Pd3Te2 (Cmcm): theory against experiment

Density: expt.: 9.87 g/cm³ (Rh3Te2 type, X-ray density, X-ray diffraction) | calculated: rev-vdW-DF2 9.63 g/cm³; r2SCAN+rVV10 9.77 g/cm³; r2SCAN 9.62 g/cm³; revTPSS 9.97 g/cm³; PBEsol 9.95 g/cm³